First-principles data

Si32P4O74 supercell representing PSG with Si/P = 8, reaction Si-O + HBr → Si-Br + H-O of one molecule with one Si-O bond, one bond chosen as representative, 1.61 Å long, coordination 4 O at the attacked Si and 2 Si at the leaving O, angle at that O 158° by r2SCAN+rVV10 (remark: this method missed its lab check on reaction energies; the glass is a bond-switching model) => ΔG_rxn (25 °C, each gas at 1 bar) 1.25 eV, ΔG_rxn (400 °C, each gas at 1 bar) 1.82 eV, ΔG_rxn (900 °C, each gas at 1 bar) 2.55 eV
a-SiN:H ([H] = 20 at.%, cell composition Si44N62H26), reaction Si-N + NH3 → Si-NH2 + H-N of one molecule with one Si-N bond, at one 1.79 Å bond picked for a low transition state and for a low product, with the attacked Si bonded to 1 H and 3 N, and the leaving N to 1 H and 2 Si at angles of 109° and 136° to the bond by r2SCAN+rVV10 (remark: this method missed its lab check on reaction energies; the glass is a bond-switching model; includes a lasting rearrangement of the glass) => ΔG_rxn (25 °C, each gas at 1 bar) -0.47 eV, ΔG_rxn (400 °C, each gas at 1 bar) 0.12 eV, ΔG_rxn (900 °C, each gas at 1 bar) 0.87 eV